Within HSE06 on r2SCAN+rVV10 geometries, polar orthorhombic (Pca21) HfO2 with Ce on 6.25% of the cation sites ((001) film at -2% biaxial strain, one quasi-random Hf30Ce2O64 cell, uniform polarization reversal with the polar and spacer layers swapping roles) is found to have a calculated band gap (at the transition state) of 4.28 eV. HF(ads) on Al-terminated CuAl2(001), θ phase was studied in rev-vdW-DF2 (remark: this method missed its lab check on binding energies; some starts fell apart, so it may be short-lived), where its free energy of adsorption with harmonic vibrational contributions at 200 °C and 10 Pa equals 0.75 eV, its free energy of adsorption with harmonic vibrational contributions at 300 °C and 10 Pa equals 0.95 eV and its free energy of adsorption with harmonic vibrational contributions at 400 °C and 10 Pa equals 1.14 eV. Within r2SCAN ΔSCF, an O atom (bonded to 2 Al at 1.70 to 1.85 Å and 1 Mg at 1.98 Å; bonded to the added Mg; 3.3 Å into the amorphous Al2O3 from the electrode's outer plane) at Mg on Al's site (2.5 Å into the amorphous Al2O3 from the electrode's outer plane) in a stack of amorphous Al2O3 between Mo(110) electrodes with 6.2 more O per nm² (remark: atoms' shifts narrowly missed their lab check; one small model of the interface; the stack has a lower, rebuilt form) is found to have an EB(O 1s, with defect) − EB(O 1s, same atom without defect) of -0.82 eV. The reaction [C3H7O]* + HfCp(NMe2)3 → NMe2* + [C3H7O]Hf(C5H5)(NMe2)2 (HfCp(NMe2)3 = (cyclopentadienyl)tris(dimethylamido)hafnium) at a full inhibitor layer of isopropanol (bound by iPrOH → C3H7O* + ½ H2; 3.8 per nm²) on clean ruthenium (0001) surface (surface cell area 1.57 nm²) was studied in rev-vdW-DF2//r2SCAN+rVV10 (remark: not checked against measurements; an unconfirmed saddle), where its energy of the transition state with respect to the separated reactants equals 1.34 eV and its barrier height measured from the adsorbed state equals 1.88 eV.